Calculations on LaPS [Pnma, orthorhombic] with hybrid DFT (HSE06) yield a net magnetic moment μ of 0.0 μB per atom.
With the RPA on the spins' coupling (on r2SCAN+U's orbitals), we obtain for Cu(C4H4N2)(NO3)2·2H2O [C2/c, monoclinic] (remark: too small to rank the orders) an E_AFM − EFM (RPA) of -2 meV per magnetic atom.